Simulation summary

[DFT-HSE06] Ba8AuIn2 (C2/m), (001) surface, 15.1 Å film (remark: doubtful: the cells may differ in a second way, such as a distortion that only some of them made, so their differences needn't come from the stated change): work function = 2.13 eV
[DFT-PBEsol] TiIr5(010) slab (No. 65), 11.6 Å film: work function = 5.13 eV
[DFT-PBEsol] TiPt7(100) slab (No. 139), 5.8 Å film: work function = 5.43 eV
[DFT-PBEsol] Ti2VSi2Ge(010) slab (No. 65), 12.8 Å film: work function = 3.90 eV
[r2SCAN+rVV10] Sc4FeGa3 (P4/mmm), (110) surface, 9.1 Å film: work function = 3.86 eV
[DFT-PBEsol] Dy2CuGa(110) slab (No. 123), 4.9 Å film (remark: not the ground state): work function = 3.01 eV
[HSE06+D3(BJ)] Ti2Sn3Se10 (No. 12), 2D slab, 2 layers: work function = 6.10 eV
[DFT-r2SCAN] BaFe2H6(10-11) slab (No. 191), 12.3 Å film: work function = 3.51 eV
[DFT-r2SCAN] Ti4Ag3 (I4/mmm), (110) surface, 10.2 Å film: work function = 3.86 eV
[DFT-PBEsol] Mn3Fe3Co(11-20) slab (No. 160), 6.1 Å film (remark: not the ground state; doubtful): work function = 4.14 eV
[DFT-PBEsol] ReSeTe(001) slab (No. 216), 5.1 Å film: work function = 4.71 eV
[DFT (LDA)] Zr2PS2 (No. 166), 2D slab, 2 layers: work function = 5.69 eV
[DFT-PBEsol] CuZn2Al, thin (100)-oriented layer, about 9 Å thick (on the ordered crystal's own axes): work function = 4.51 eV
[DFT-PBEsol] TaNiCu(11-20) slab (No. 187), 4.1 Å film: work function = 4.77 eV
[MS1] Ta4Rh(110) slab (No. 87), 5.0 Å film: work function = 3.99 eV
[DFT-PBEsol] Y2Au2Pb (P42/mnm), (100) surface, 4.0 Å film: work function = 3.87 eV